Simulation summary

Within PET-OMat-S (machine-learned potential), Rh$_{4}$Pt (I4/m) is found to have a G$_{Hill}$ of 132.8 GPa, a Hill-averaged Young's modulus of 337.6 GPa, an elastic stiffness c11 of 403.3 GPa, an elastic stiffness c12 of 157.2 GPa, an elastic stiffness c13 of 176.2 GPa and an elastic stiffness c33 of 383.3 GPa.
Within PET-OMat-S (machine-learned potential), Zr$_{2}$Rh$_{2}$In (P4/mbm) is found to have a G$_{Hill}$ of 46.41 GPa, a Hill-averaged Young's modulus of 125.4 GPa, an elastic stiffness c11 of 194.6 GPa, an elastic stiffness c12 of 110.5 GPa, an elastic stiffness c13 of 115.5 GPa and an elastic stiffness c33 of 188.2 GPa.
Within MACE-MPA-0 (machine-learned potential), MnRuNiGa (F$\bar{4}$3m) is found to have a G$_{Hill}$ of 65.13 GPa, a Hill-averaged Young's modulus of 174.2 GPa, an elastic stiffness c11 of 219.6 GPa, an elastic stiffness c12 of 158.3 GPa, an elastic stiffness c44 of 107.3 GPa and a Hill-averaged Poisson ratio of 0.338.
Y3PtIn5 (P-62m) was studied in PET-OMat-S (machine-learned potential), where its G$_{Hill}$ equals 39.12 GPa, its Hill-averaged Young's modulus equals 98.42 GPa, its elastic stiffness c11 equals 109.6 GPa, its elastic stiffness c12 equals 42.32 GPa, its elastic stiffness c13 equals 50.27 GPa and its elastic stiffness c33 equals 105.1 GPa.
FeAs4 (C2/m) was studied in SevenNet-l3i5 (machine-learned potential), where its G$_{Hill}$ equals 40.30 GPa, its Hill-averaged Young's modulus equals 109.1 GPa, its Hill-averaged Poisson ratio equals 0.354, its aggregate compressional wave velocity V$_{P}$ equals 5.301 km/s, its isotropic aggregate V$_{S}$ equals 2.521 km/s and its elastic Debye temperature θ$_{D}$ equals 318.5 K.
In5Ga2P6As (Cm) was studied in MACE-MPA-0 (machine-learned potential), where its G$_{Hill}$ equals 30.45 GPa, its Hill-averaged Young's modulus equals 79.47 GPa, its Hill-averaged Poisson ratio equals 0.305 and its H$_{V}$ (empirical estimate) equals 4.597 GPa.
Within PET-OMat-S (machine-learned potential), chalcopyrite ZnGeSb$_{2}$ is found to have a G$_{Hill}$ of 20.87 GPa, a Hill-averaged Young's modulus of 53.89 GPa, an elastic stiffness c11 of 59.25 GPa, an elastic stiffness c12 of 34.04 GPa, an elastic stiffness c13 of 34.30 GPa and an elastic stiffness c33 of 63.26 GPa.
Within SevenNet-0 (machine-learned potential), Zn2HfO4 (Pbam) is found to have a G$_{Hill}$ of 57.74 GPa, a Hill-averaged Young's modulus of 153.5 GPa, a Hill-averaged Poisson ratio of 0.329, an aggregate compressional wave velocity V$_{P}$ of 5.561 km/s, an isotropic aggregate V$_{S}$ of 2.808 km/s and an elastic Debye temperature θ$_{D}$ of 408.4 K.
Pb$_{7}$S$_{5}$Se$_{2}$ (P$\bar{1}$) was studied in SevenNet-l3i5 (machine-learned potential), where its G$_{Hill}$ equals 23.60 GPa, its Hill-averaged Young's modulus equals 61.21 GPa, its Hill-averaged Poisson ratio equals 0.297, its aggregate compressional wave velocity V$_{P}$ equals 3.299 km/s, its isotropic aggregate V$_{S}$ equals 1.773 km/s and its elastic Debye temperature θ$_{D}$ equals 194.2 K.
Ta6VFe (I4/mmm) was studied in PET-OMat-S (machine-learned potential), where its G$_{Hill}$ equals 46.21 GPa, its Hill-averaged Young's modulus equals 128.4 GPa, its elastic stiffness c11 equals 250.9 GPa, its elastic stiffness c12 equals 169.1 GPa, its elastic stiffness c13 equals 161.4 GPa and its elastic stiffness c33 equals 261.2 GPa.
Within SevenNet-0 (machine-learned potential), Nd$_{2}$BiSb$_{3}$O$_{8}$I$_{2}$ (I4mm) is found to have a G$_{Hill}$ of 24.85 GPa, a Hill-averaged Young's modulus of 64.04 GPa, a maximum phonon frequency at Γ (simulation cell) of 504.0 cm^-1, an enthalpy of mixing ΔH$_{mix}$ from the P4/mmm end members NdBi$_{2}$O$_{4}$I and NdSb$_{2}$O$_{4}$I of -11.08 meV/atom, a Hill-averaged Poisson ratio of 0.289 and an aggregate compressional wave velocity V$_{P}$ of 3.483 km/s.
Within EAM (force field), Co$_{6}$PdNi (P3m1) is found to have a G$_{Hill}$ of 59.91 GPa, a Hill-averaged Young's modulus of 161.7 GPa, an elastic stiffness c11 of 259.5 GPa, an elastic stiffness c12 of 155.1 GPa, an elastic stiffness c13 of 118.7 GPa and an elastic stiffness c33 of 305.3 GPa.
Mo3InS3 (P63/m) was studied in GGA-PBEsol, where its G$_{Hill}$ equals 23.70 GPa, its Hill-averaged Young's modulus equals 60.04 GPa, its elastic stiffness c11 equals 36.09 GPa, its elastic stiffness c12 equals 17.36 GPa, its elastic stiffness c13 equals 27.46 GPa and its elastic stiffness c33 equals 315.0 GPa.
Within PET-OMAD-S (machine-learned potential), Ti$_{2}$GaGe$_{3}$ (Amm2) is found to have a G$_{Hill}$ of 76.52 GPa, a Hill-averaged Young's modulus of 187.4 GPa, a Hill-averaged Poisson ratio of 0.225, an aggregate compressional wave velocity V$_{P}$ of 5.615 km/s, an isotropic aggregate V$_{S}$ of 3.347 km/s and an elastic Debye temperature θ$_{D}$ of 442.1 K.
AuSnSb (Pbca) was studied in PET-OMAD-S (machine-learned potential), where its G$_{Hill}$ equals 21.25 GPa, its Hill-averaged Young's modulus equals 58.35 GPa, its Hill-averaged Poisson ratio equals 0.373, its aggregate compressional wave velocity V$_{P}$ equals 3.272 km/s, its isotropic aggregate V$_{S}$ equals 1.472 km/s and its elastic Debye temperature θ$_{D}$ equals 169.7 K.
ZnHgSe$_{2}$ (Cm) was studied in vdW-DF2, where its G$_{Hill}$ equals 13.85 GPa, its Hill-averaged Young's modulus equals 37.06 GPa, its maximum phonon frequency at Γ (simulation cell) equals 175.4 cm^-1, its enthalpy of mixing ΔH$_{mix}$ from the P63mc end members ZnSe and HgSe equals 21.84 meV/atom, its Hill-averaged Poisson ratio equals 0.338 and its aggregate compressional wave velocity V$_{P}$ equals 3.092 km/s.
TaWMo$_{2}$ (Immm) was studied in EAM (force field), where its G$_{Hill}$ equals 114.9 GPa, its Hill-averaged Young's modulus equals 300.2 GPa, its Hill-averaged Poisson ratio equals 0.306, its aggregate compressional wave velocity V$_{P}$ equals 5.378 km/s, its isotropic aggregate V$_{S}$ equals 2.841 km/s and its elastic Debye temperature θ$_{D}$ equals 373.4 K.
Within MACE-MPA-0 (machine-learned potential), Pt6Ir4AlCo (Amm2) (remark: not the ground state) is found to have a G$_{Hill}$ of 106.9 GPa, a Hill-averaged Young's modulus of 284.6 GPa, a maximum phonon frequency at Γ (simulation cell) of 262.5 cm^-1, an enthalpy of mixing ΔH$_{mix}$ from the Cmmm end members Pt$_{3}$Ir$_{2}$Al and Pt$_{3}$Ir$_{2}$Co of -1.340 meV/atom, a Hill-averaged Poisson ratio of 0.331 and an aggregate compressional wave velocity V$_{P}$ of 4.715 km/s.
Within MACE-MPA-0 (machine-learned potential), Sc$_{5}$Bi$_{3}$S (P6$_{3}$/mcm) is found to have a G$_{Hill}$ of 36.66 GPa, a Hill-averaged Young's modulus of 94.82 GPa, an elastic stiffness c11 of 136.4 GPa, an elastic stiffness c12 of 55.56 GPa, an elastic stiffness c13 of 47.59 GPa and an elastic stiffness c33 of 117.0 GPa.
Within GGA-PBEsol, Cs$_{2}$LiCrBr$_{6}$ (P$\bar{3}$m1) is found to have a G$_{Hill}$ of 6.35 GPa, a Hill-averaged Young's modulus of 16.31 GPa, an elastic stiffness c11 of 27.27 GPa, an elastic stiffness c12 of 8.59 GPa, an elastic stiffness c13 of 2.78 GPa and an elastic stiffness c33 of 30.61 GPa.
LaNiRhSn2 (P4/nmm) was studied in PET-OMat-S (machine-learned potential), where its G$_{Hill}$ equals 35.63 GPa, its Hill-averaged Young's modulus equals 95.32 GPa, its elastic stiffness c11 equals 144.5 GPa, its elastic stiffness c12 equals 63.34 GPa, its elastic stiffness c13 equals 83.61 GPa and its elastic stiffness c33 equals 132.1 GPa.
Within GGA-PBEsol, Ge$_{3}$Si$_{3}$N$_{8}$ (P3) is found to have a G$_{Hill}$ of 109.3 GPa, a Hill-averaged Young's modulus of 277.7 GPa, an elastic stiffness c11 of 348.1 GPa and an elastic stiffness c12 of 130.6 GPa.
Within PET-OMAD-S (machine-learned potential), Ga$_{3}$Al$_{2}$N$_{2}$As$_{3}$ (R3m) is found to have a G$_{Hill}$ of 35.90 GPa, a Hill-averaged Young's modulus of 95.14 GPa, an elastic stiffness c11 of 129.0 GPa, an elastic stiffness c12 of 71.42 GPa, an elastic stiffness c13 of 56.36 GPa and an elastic stiffness c33 of 197.3 GPa.
Within GGA-PBEsol, Lu2Ge2O7 (C2/m) is found to have a G$_{Hill}$ of 51.48 GPa, a Hill-averaged Young's modulus of 137.2 GPa, a maximum phonon frequency at Γ (simulation cell) of 950.9 cm^-1, a Hill-averaged Poisson ratio of 0.333, an aggregate compressional wave velocity V$_{P}$ of 5.512 km/s and an isotropic aggregate V$_{S}$ of 2.760 km/s.